Crystal; Symmetry; Case; Method; Result
lead calcium hafnium oxide (PbCaHf2O6); P4/mmm, No. 123; -; PET-MAD-S 1.6 (machine-learned potential); cell volume per atom 13.8 Å3/atom
Tl2LiInCl6; P-3m1; -2% uniaxial strain along [0001]; DFT-PBE; mean lateral strain ε_lat 0.035 %